Calculated properties

r2SCAN+rVV10 run on OH-covered a-InGaZnO4 with 6.9 OH nm⁻², reaction O-H* + O-Zr(C5H5)(NMe2)2* → (O)2Zr(C5H5)(NMe2)* + HNMe2 (later ligand exchange; following O-H* + ZrCp(NMe2)3 → O-Zr(C5H5)(NMe2)2* + HNMe2; the grafted Zr is bonded to two O of the surface), 1.16 nm² cell (remark: may be largely strain; one patch of a glass that a learned potential made) finished: length of the newly formed Zr-O bond in the product = 2.12 Å